Calculated properties

ordered K0.2Na0.8Br (space group Immm, No. 71) by mBEEF => formation energy per atom -1.87 eV per atom
In3Al2As2Sb3 (space group R3m) by r²SCAN => formation energy per atom -0.27 eV per atom
PtNiBa2Se6 (space group P-3m1, No. 164) by r²SCAN (remark: doubtful: it includes the strain energy of another functional's geometry) => formation energy per atom -1.04 eV per atom
AlCuPtSc (space group F-43m, No. 216) by MACE-MPA-0 (machine-learned potential) => formation energy per atom -0.81 eV per atom
Zn5Sr (space group F-43m, No. 216) by LDA => formation energy per atom -0.03 eV per atom
PbSn3Rh2 (space group Fmm2, No. 42) by HSE06 => formation energy per atom -0.42 eV per atom
SnAgZr (space group I4/mmm, No. 139) by OFR2 (remark: doubtful: it includes the strain energy of another functional's geometry) => formation energy per atom -0.35 eV per atom
PdNi5Si3 (space group Amm2, No. 38) by OFR2 (remark: doubtful: it includes the strain energy of another functional's geometry) => formation energy per atom -0.51 eV per atom
Cs3H2F (space group Cmmm) by SevenNet-0 (machine-learned potential) => formation energy per atom -0.98 eV per atom
Cu3Au (space group P4/nmm, No. 129) by WC => formation energy per atom 0.01 eV per atom; vs observed: Cu3Au (phase not stated): formation enthalpy -6.84 kcal/mol (298.15 K)
Li4SrGe3 (space group P4/mmm, No. 123) by optB88-vdW => formation energy per atom -0.41 eV per atom
PtNiZr4Ge2Si2 (space group Cm, No. 8) by BEEF-vdW (remark: doubtful: it includes the strain energy of another functional's geometry) => formation energy per atom -0.89 eV per atom